## a shorted capacitor of polar (Pca21) Hf0.5Zr0.5O2 (001) between W(110) electrodes, 8 cation planes thick, ordered alloy, bcc W strained to fit the film, abrupt single-domain model, polarization counted from cubic fluorite, with Y in place of all the outermost cations and 1/2 O removed for each outermost cation at its top interface, polarized toward the top interface, at the interface that the polarization points toward
r²SCAN+rVV10 results
remark: not checked against measurements; the film reconstructed here
number of contacts per unit area between film O and electrode W atoms: 8.8 per nm²
smallest interatomic separation between film-side O and electrode-side W: 1.97 Å
mean contact distance between the film's oxygen and the electrode's tungsten atoms: 2.19 Å
number of contacts per unit area between film Y and electrode W atoms: 34.1 per nm²
smallest interatomic separation between film-side Y and electrode-side W: 2.95 Å
mean contact distance between the film's yttrium and the electrode's tungsten atoms: 3.55 Å

## HfO2(100) thin-film capacitor (tetragonal P42/nmc phase, W(110) electrodes, short-circuited), 8 cation planes thick, clamped to the polar phase's lattice, pseudocubic indices, fourfold axis in the plane along the polar phase's long axis, bcc W strained to fit the film, abrupt single-domain model, at the wider of its two interfaces
r²SCAN+rVV10 results
remark: not checked against measurements
number of contacts per unit area between film O and electrode W atoms: 16.6 per nm²
smallest interatomic separation between film-side O and electrode-side W: 2.09 Å
mean contact distance between the film's oxygen and the electrode's tungsten atoms: 2.17 Å
number of contacts per unit area between film Hf and electrode W atoms: 30.6 per nm²
smallest interatomic separation between film-side Hf and electrode-side W: 2.88 Å
mean contact distance between the film's hafnium and the electrode's tungsten atoms: 3.36 Å